First-principles data

At the LDA level, As substituting for Ti in AlB2-type TiB2 (space group P6/mmm) (1 in 8) shows a N(E) within ~0.4 eV of EF of 0.165 states/eV per atom.